tetragonal (P42/nmc) ZrO2 with Ca on 3.12% of the cation sites and compensating vacancies on 1.56% of the O sites, clamped to the polar phase's (111) plane at -2% biaxial strain, in its own lowest orientation, one quasi-random Zr31CaO63 cell by DFT (PBEsol) (remark: not checked against measurements) → mean optical permittivity 5.49
polar Pca2₁ phase of ZrO$_{2}$ with 6.25 cat.% Mg and compensating vacancies on 3.12% of O sites, (001) film, +2% biaxial strain, one Zr$_{30}$Mg$_{2}$O$_{62}$ SQS by DFT (PBEsol) (remark: not checked against measurements) → mean optical permittivity 5.31
polar orthorhombic (Pca21) Hf$_{0.75}$Zr$_{0.25}$O$_{2}$, zero stress, one Hf$_{24}$Zr$_{8}$O$_{64}$ special quasirandom structure (SQS) by DFT-LDA (remark: not checked against measurements) → mean optical permittivity 5.25
tetragonal P42/nmc HfO$_{2}$ with Er substituting 6.25% of the cation sites and charge-compensating vacancies on 1.56% of the O sites, zero stress, one Hf$_{30}$Er$_{2}$O$_{63}$ special quasirandom structure (SQS) by r2SCAN meta-GGA (remark: not checked against measurements; the tetragonal cell is distorted, and is tetragonal only on average) → mean optical permittivity 4.66
tetragonal (P42/nmc) HfO2 with Al on 6.25% of the cation sites, Sc on 6.25% of the cation sites and compensating vacancies on 3.12% of the O sites, stress-free, one quasi-random Hf28Al2Sc2O62 cell by DFT-LDA (remark: not checked against measurements; the tetragonal cell is distorted, and is tetragonal only on average) → mean optical permittivity 5.02
t-HfO$_{2}$ (P42/nmc), epitaxially strained to the (111) plane of the polar phase at 0% biaxial strain, in its own lowest-energy orientation by r²SCAN+rVV10 (remark: not checked against measurements) → mean optical permittivity 4.76
polar Pca2₁ phase of HfO$_{2}$ with 18.8 cat.% Dy and compensating vacancies on 4.69% of O sites, zero stress, one Hf$_{26}$Dy$_{6}$O$_{61}$ special quasirandom structure (SQS) by HSE06 hybrid DFT (remark: not checked against measurements; the polar phase is strongly distorted) → mean optical permittivity 4.27
polar Pca2₁ phase of HfO$_{2}$ with 6.25 cat.% In and compensating vacancies on 1.56% of O sites, zero stress, one Hf$_{30}$In$_{2}$O$_{63}$ special quasirandom structure (SQS) by HSE06 hybrid DFT (remark: not checked against measurements) → mean optical permittivity 4.38
polar Pca2₁ phase of Hf$_{0.5}$Zr$_{0.5}$O$_{2}$ with 12.5 cat.% Y and compensating vacancies on 3.12% of O sites, (111) film, +2% biaxial strain, one Hf$_{14}$Zr$_{14}$Y$_{4}$O$_{62}$ SQS by DFT (PBEsol) (remark: not checked against measurements; the polar phase is strongly distorted) → mean optical permittivity 5.14
ZrO$_{2}$, tetragonal, S.G. P42/nmc, 6.25% of cation sites occupied by Ti, epitaxially strained to the (001) plane of the polar phase at -2% biaxial strain, in its own lowest-energy orientation, single Zr$_{30}$Ti$_{2}$O$_{64}$ SQS by DFT-LDA (remark: not checked against measurements) → mean optical permittivity 5.66
t-Hf$_{0.5}$Zr$_{0.5}$O$_{2}$ (P42/nmc), epitaxially strained to the (111) plane of the polar phase at 0% biaxial strain, in its own lowest-energy orientation, single Hf$_{16}$Zr$_{16}$O$_{64}$ SQS by r2SCAN meta-GGA (remark: not checked against measurements) → mean optical permittivity 4.91
t-phase HfO$_{2}$ (space group P42/nmc) with 12.5 cation% Al and 12.5 cation% Ta, zero stress, one Hf$_{24}$Al$_{4}$Ta$_{4}$O$_{64}$ special quasirandom structure (SQS) by HSE06 hybrid DFT (remark: not checked against measurements; the tetragonal cell is distorted, and is tetragonal only on average) → mean optical permittivity 4.31